| formula | space group | method | result |
|---|---|---|---|
| Ta-Cr-Ga compound Ta₆CrGa₂ | P-62m, hexagonal | r²SCAN | Ta–Cr nearest-neighbor distance 2.49 Å; Ta–Ga nearest-neighbor distance 2.76 Å |
| magnesium titanium sulfide MgTi₃S₆ | P-3m1, trigonal | r2SCAN+rVV10 | ħω_p 1.42 eV; RMS Fermi velocity 2.27 ×10⁵ m/s; interconnect figure of merit ρλ 58.3 ×10⁻¹⁶ Ω m²; minimum plasma frequency 0.08 eV; max. plasma freq. 1.74 eV; ρ0λ along the best axis 38.9 ×10⁻¹⁶ Ω m² |
| PbSnH₂Cl₈ | C2/m, monoclinic | r2SCAN+rVV10 | H 1s orbital occupancy per atom 0.5; band center ε_1s − E_VBM of occupied H states -5.41 eV; Cl 3p orbital occupancy per atom 5.4; band center ε_3p − E_VBM of occupied Cl states -1.78 eV |
| Co4IrS8 | C2/m | r²SCAN | second-order elastic constant C11 132 GPa; second-order elastic constant C12 56.0 GPa; second-order elastic constant C13 53.2 GPa; second-order elastic constant C22 221 GPa; second-order elastic constant C23 68.4 GPa; second-order elastic constant C33 223 GPa |
| Ru-Rh-Pt compound Ru₄RhPt₄ | I4/mmm, tetragonal | r²SCAN | ħω_p 5.07 eV; RMS Fermi velocity 3.77 ×10⁵ m/s; interconnect figure of merit ρλ 7.81 ×10⁻¹⁶ Ω m²; minimum plasma frequency 4.88 eV; max. plasma freq. 5.42 eV; ρ0λ along the best axis 6.71 ×10⁻¹⁶ Ω m² |
| Pt-Au-Zn compound Pt₂AuZn₇ | P3m1, trigonal | r²SCAN | Pt 5d orbital occupancy per atom 9.4; EF-referenced center of mass of the occupied Pt 5d partial DOS -3.44 eV; Au 5d orbital occupancy per atom 9.8; EF-referenced center of mass of the occupied Au 5d partial DOS -5.33 eV; Zn 3d orbital occupancy per atom 10; EF-referenced center of mass of the occupied Zn 3d partial DOS -7.46 eV |
| Mg-Ni-Cu-Zn compound MgNiCu₄Zn₂ | P4/mmm, tetragonal | r²SCAN | density of states at the Fermi energy 0.37 per eV per atom |
| barium manganese plutonium oxide Ba₂MnPuO₆ | Fm-3m, cubic | r2SCAN+U | net magnetic moment μ 0.70 μB per atom |